First-principles data

| Compound | Space group | Functional | Result |
|---|---|---|---|
| W | #66 | DFT-r2SCAN | near-Fermi-level density of states (DOS, window half-width ≈ 0.2 eV) 0.915 states/eV per atom |
| ScAl2 intermetallic | #191 | AM05 | near-Fermi-level density of states (DOS, window half-width ≈ 0.2 eV) 0.388 states/eV per atom; Fermi velocity averaged over the Fermi surface 5.396 10⁵ m/s |